Simulation summary

[DFT (r2SCAN)] calcium silver phosphide (CaAg4P2) (Cmmm, No. 65), biaxially strained by -1.6% in the (001) plane: theoretical bandgap energy = 0.00 eV
[DFT (r2SCAN)] tungsten dinitride (Fd-3m, No. 227): theoretical bandgap energy = 0.94 eV
[r²SCAN+SOC] Mg2Cd3S4Te (R3m, No. 160): theoretical bandgap energy = 0.59 eV
[hybrid DFT (HSE06)] intermetallic TiRh2Cu (P4/mmm, No. 123): theoretical bandgap energy = 0.00 eV
[DFT (r2SCAN)] intermetallic PtRh (P4/mmm, No. 123): theoretical bandgap energy = 0.00 eV
[DFT (r2SCAN)] BeZn2STe2 (Imm2, No. 44): theoretical bandgap energy = 1.74 eV
[DD-r²SCANH] sodium lithium rhodium chloride (Na2LiRhCl6) (R3, No. 146): theoretical bandgap energy = 5.57 eV
[LAK] MgCd5S4Se2 (Cm, No. 8): theoretical bandgap energy = 1.99 eV
[DD-r²SCANH] strontium platinum oxide (SrPtO3) (Cmcm, No. 63): theoretical bandgap energy = 2.82 eV
[BLYP] ThCr2Si2-type LaNi2As2, biaxially strained by +1.5% in the (001) plane: theoretical bandgap energy = 0.00 eV
[SCAN] HfRuIrAl (F-43m), +2% uniaxial strain along [111]: theoretical bandgap energy = 0.15 eV
[BEEF-vdW] Zr4S5Te3 (P3m1): theoretical bandgap energy = 0.00 eV